DFT results

At the r2SCAN on HSE06 geometries level, Pt on Si's site next to interstitial F in diamond cubic Si (Fd-3m) (charge 0, spin 1/2, about Cs symmetry, nucleus: Si with 1 F at 1.85 Å, 1 Pt at 2.25 Å and 2 Si at 2.34 Å, 2.25 Å from the atom with the most spin) (remark: sensitive to the k-mesh) shows a net spin within the atom's Voronoi cell of 0.018 electrons.